Calculated properties

scalar-relativistic Hartree-Fock gives the Si–Sn pair (neutral atoms, isolated) (lowest state found, referenced to the free atoms) (remark: not checked against measurements) an interaction energy (0.25 Å apart) of 7550.7 eV, an interaction energy (0.3 Å apart) of 5032.2 eV, an interaction energy (0.35 Å apart) of 3502.0 eV, an interaction energy (0.4 Å apart) of 2467.2 eV, an interaction energy (0.5 Å apart) of 1316.3 eV and an interaction energy (0.6 Å apart) of 773.4 eV.
scalar-relativistic CCSD(T) gives the Y–Ag pair (neutral atoms, isolated) (lowest state found, referenced to the free atoms) (remark: not checked against measurements) an interaction energy (1.6 Å apart) of 14.99 eV, an interaction energy (1.8 Å apart) of 6.054 eV, an interaction energy (2 Å apart) of 1.819 eV, an interaction energy (2.2 Å apart) of -0.260 eV and an interaction energy (2.4 Å apart) of -1.269 eV.
scalar-relativistic ωB97M-V gives the S–I pair (neutral atoms, isolated) (lowest state found, referenced to the free atoms) (remark: not checked against measurements) an interaction energy (2 Å apart) of -1.190 eV and an interaction energy (2.2 Å apart) of -2.273 eV.
scalar-relativistic Hartree-Fock predicts that the As–Kr pair (neutral atoms, isolated) (lowest state found, referenced to the free atoms) (remark: not checked against measurements) has an interaction energy (0.7 Å apart) of 604.6 eV, an interaction energy (0.8 Å apart) of 360.8 eV, an interaction energy (0.9 Å apart) of 229.3 eV, an interaction energy (1 Å apart) of 152.5 eV, an interaction energy (1.1 Å apart) of 103.9 eV and an interaction energy (1.2 Å apart) of 71.44 eV.
scalar-relativistic Hartree-Fock gives an isolated pair of neutral Mn and Mo atoms (lowest electronic state found, relative to the separate atoms) (remark: not checked against measurements) an interaction energy (0.6 Å apart) of 969.5 eV, an interaction energy (0.7 Å apart) of 533.6 eV, an interaction energy (0.8 Å apart) of 297.1 eV, an interaction energy (0.9 Å apart) of 172.3 eV, an interaction energy (1 Å apart) of 104.1 eV and an interaction energy (1.1 Å apart) of 65.35 eV.
scalar-relativistic CCSD(T) gives the Nb–Tc pair (neutral atoms, isolated) (lowest state found, referenced to the free atoms) (remark: not checked against measurements) an interaction energy (1 Å apart) of 176.8 eV.
scalar-relativistic ωB97M-V predicts that the P–Rb pair (neutral atoms, isolated) (lowest state found, referenced to the free atoms) (remark: not checked against measurements) has an interaction energy (1.8 Å apart) of 4.520 eV, an interaction energy (2 Å apart) of 1.955 eV, an interaction energy (2.2 Å apart) of 0.725 eV, an interaction energy (2.4 Å apart) of -0.226 eV and an interaction energy (2.6 Å apart) of -0.860 eV.
scalar-relativistic CCSD(T) gives the Si–Sb pair (neutral atoms, isolated) (lowest state found, referenced to the free atoms) (remark: not checked against measurements) an interaction energy (0.7 Å apart) of 485.2 eV, an interaction energy (0.8 Å apart) of 294.6 eV, an interaction energy (0.9 Å apart) of 182.3 eV, an interaction energy (1 Å apart) of 116.6 eV, an interaction energy (1.1 Å apart) of 76.76 eV and an interaction energy (1.2 Å apart) of 51.43 eV.